We ran HSE06 on FeCo<sub>5</sub>Ga<sub>4</sub> (P4/mmm) and found that its total magnetic moment per atom is 0.80 μB per atom.

When Ba<sub>2</sub>NiH<sub>4</sub> (I4/mmm) is calculated with PBEsol+DMFT, the largest long-lived d-shell local moment in the paramagnetic state is 0.018 μB and the maximum short-time (τ = 0) d-shell moment is 0.826 μB.

We ran PBEsol on a (11-20) film of LaScNi2Si2 (about 8 Å thick (on the ordered crystal's own axes)) and found that its vacuum work function is 3.84 eV.

When the point defect Ge<sub>B</sub> (site 2 of 4) in B<sub>3</sub>P<sub>2</sub>As (Pmm2) (sublattice concentration 1/12) is calculated with HSE06 (remark: doubtful: it includes the strain energy of another functional's geometry), the substitution energy is 3.11 eV.

When the point defect Si<sub>Al</sub> (next to 8 Ir) in Ir<sub>4</sub>PtAl<sub>5</sub> (P4/mmm) (sublattice concentration 1/20) is calculated with r2SCAN, the cell length a is 2.913 Å, the lattice parameter c is 16.07 Å, the average bond length at the dopant site (8 nearest neighbors) is 2.543 Å and the lattice volume change on a per-atom basis is -0.081 %.

We ran HSE06 on PdCo<sub>2</sub>RhO<sub>6</sub> (R3) and found that its total magnetic moment per atom is 0.30 μB per atom.

When HfTiMoNi (P4mm) is calculated with r2SCAN, the cell length a is 3.197 Å and the lattice parameter c is 6.188 Å.

We ran rev-vdW-DF2 on Ag<sub>2</sub>SnSTe<sub>2</sub> (Cmc2<sub>1</sub>) (remark: doubtful: it includes the strain energy of another functional's geometry) and found that its ΔE<sub>f</sub> is -0.11 eV atom⁻¹.